Crystal & System & Theory & Remark & Relative enthalpy ΔH at 298 K (isolated reactants taken as zero) [kJ/mol] \\
\hline
product complex for the gas-phase ligand-exchange reaction HfI$_4$ + Si$_2$H$_6$ → HfHI$_3$ + SiH$_3$SiH$_2$I & singlet & ωB97M-V//ωB97X-D3(BJ) & not checked against measurements & 72.4 \\
an intermediate of the gas-phase insertion SiH2Cl2 + SiH2 → SiH3SiHCl2 & singlet, with both the old and the new bonds, off the path & ωB97M-V//ωB97X-D3(BJ) & not checked against measurements & -73.4 \\
reactant complex of the gas-phase oxidative addition Ru(tmm)(CO)2 + HI → RuH(tmm)I(CO)2 & singlet; tmm: trimethylenemethane & ωB97M-V//ωB97X-D3(BJ) & not checked against measurements & -78.6 \\
reactant complex of the gas-phase abstraction Ir(EtCp)(chd) + CH3 → Ir(cyclo[C(CHCH3)CHCHCHCH])(chd) + CH4 & doublet; chd: 1,3-cyclohexadiene & PBE0-D3(BJ)//ωB97X-D3(BJ) & not checked against measurements & -5.1 \\